| formula | symmetry | system | theory | remark | result |
|---|---|---|---|---|---|
| disilicon dinitride oxide | Cmc2_1, No. 36 | Ni_i diffusion, path: the lowest for long-range travel along one line, charge +1 | r²SCAN | a rival form or path lies close; the supercell may bias an open shell's anisotropy; not checked against measurements | strain derivative of the migration barrier for biaxial strain in the (001) plane (tensile positive) -63 meV/%; strain derivative of the migration barrier for uniaxial stress along [100] (tensile strain positive) 7 meV/% |
| zircon-type hafnium silicate | - | Fe_i diffusion, path: the lowest for long-range travel along one line, charge 0 | HSE06 | the supercell may bias an open shell's anisotropy; not checked against measurements | strain derivative of the migration barrier for biaxial strain in the (001) plane (tensile positive) -40 meV/%; minimum strain derivative of the migration barrier over orientations, uniaxial stress along [100] (tensile strain positive) -28 meV/%; max. dE_m/dε over orientations (uniaxial stress ∥ [100], tensile ε > 0) -10 meV/% |
| theta-alumina | - | Mn_i diffusion, path: the lowest for long-range travel along one line, charge +2 | PBEsol | the supercell may bias an open shell's anisotropy; not checked against measurements | strain derivative of the migration barrier for biaxial strain in the (001) plane (tensile positive) -82 meV/%; strain derivative of the migration barrier for uniaxial stress along [100] (tensile strain positive) -7 meV/% |